DFT results

Calculations on a freestanding sheet of SnO (strained +0.5% along both in-plane axes) with hybrid DFT (HSE06) yield an electron affinity of 2.74 eV.

Calculations on a sheet of BiSbTe3 (+3.2% biaxial strain in its plane) with DFT (LDA) yield an electron affinity of 5.02 eV.

Calculations on a sheet of V2O5 (+0.75% biaxial strain in its plane) with PBEsol+U yield an electron affinity of 6.74 eV.

Calculations on a sheet of VSSe with DFT (PBE) (remark: doubtful) yield an electron affinity of 5.76 eV.

Calculations on a sheet of InI with DFT (PBEsol) yield an electron affinity of 2.81 eV.

With DFT (PBE), we obtain for a sheet of MoSTe (+2% uniaxial strain along a shortest lattice vector, other dimensions held) (remark: doubtful) an electron affinity of 4.96 eV.

With DFT (PBE), we obtain for a freestanding sheet of WPCl (strained +4% along both in-plane axes) (remark: doubtful) an electron affinity of 5.51 eV.

With DFT (r2SCAN), we obtain for a freestanding sheet of SnSiF<sub>8</sub> an electron affinity of 6.11 eV.

With DFT (PBE), we obtain for a freestanding sheet of BiSbSe<sub>3</sub> (ε<sub>xx</sub> = +2%, other strain components zero, x ∥ shortest lattice vector) an electron affinity of 5.20 eV.

Calculations on a freestanding sheet of Bi<sub>3</sub>SbTe<sub>6</sub> (strained +3.2% along both in-plane axes) with DFT (PBEsol) yield an electron affinity of 4.88 eV.

With rSCAN, we obtain for a sheet of Pt3SeS5 (+1.5% biaxial strain in its plane) (remark: doubtful) an electron affinity of 4.84 eV.

Calculations on a freestanding sheet of GeBiSbSe<sub>4</sub> with DFT (PBE) (remark: doubtful) yield an electron affinity of 5.53 eV.

With DFT (PBE), we obtain for a freestanding sheet of WMoSe<sub>4</sub> (strained +2% along both in-plane axes) an electron affinity of 4.03 eV.

Calculations on a freestanding sheet of CdI<sub>2</sub> (strained +2.25% along both in-plane axes) with DFT (PBEsol) yield an electron affinity of 3.91 eV.

With PBE+rVV10L, we obtain for a freestanding sheet of MgSnS<sub>2</sub> (uniaxial strain ε<sub>xx</sub> = +2%, x ∥ shortest lattice vector) (remark: doubtful) an electron affinity of 4.63 eV.

Calculations on a freestanding sheet of TiSnS<sub>4</sub> with RPBE yield an electron affinity of 6.32 eV.

With DFT (PBEsol), we obtain for a freestanding sheet of PbSe (strained +2.4% along both in-plane axes) an electron affinity of 3.43 eV.

With PBE0@PBE, we obtain for a freestanding sheet of HfPtSe<sub>4</sub> an electron affinity of 4.43 eV.

Calculations on a sheet of PbI2 with DFT (LDA) yield an electron affinity of 4.00 eV.

With revTPSS, we obtain for a sheet of WMoO6 (remark: doubtful) an electron affinity of 6.95 eV.

Calculations on a freestanding sheet of Al<sub>2</sub>SeS (lattice parameters set to Ga<sub>2</sub>SeS values) with DFT (PBE) (remark: doubtful) yield an electron affinity of 3.73 eV.

Calculations on a freestanding sheet of ScBiSe<sub>2</sub>Te with DFT (r2SCAN) (remark: doubtful) yield an electron affinity of 4.07 eV.

With HSEsol, we obtain for a freestanding sheet of InGaSSe an electron affinity of 4.47 eV.

Calculations on a freestanding sheet of MoSeTe with DFT (r2SCAN) (remark: doubtful) yield an electron affinity of 4.08 eV.

Calculations on a sheet of MnBr2 (on the lattice of FeBr2) with DFT (LDA) yield an electron affinity of 4.80 eV.

Calculations on a freestanding sheet of GeBi<sub>2</sub>Te<sub>4</sub> (strained -0.8% along both in-plane axes) with optB88-vdW (remark: doubtful) yield an electron affinity of 4.84 eV.

With DFT (PBEsol), we obtain for a freestanding sheet of GaTe an electron affinity of 3.82 eV.

Calculations on a freestanding sheet of CdBiSbTe<sub>4</sub> (lattice parameters set to MnBiSbTe<sub>4</sub> values) with DFT (LDA) yield an electron affinity of 4.55 eV.

With DFT (PBE), we obtain for a freestanding sheet of Bi<sub>2</sub>SeTe<sub>2</sub> an electron affinity of 4.64 eV.

With DFT (PBEsol), we obtain for a freestanding sheet of BN an electron affinity of 1.24 eV.

Calculations on a freestanding sheet of SnZrS<sub>4</sub> with DFT (PBEsol) yield an electron affinity of 5.28 eV.

With LAK, we obtain for a sheet of HfTiAs2Br2 (+4% biaxial strain in its plane) (remark: doubtful) an electron affinity of 3.92 eV.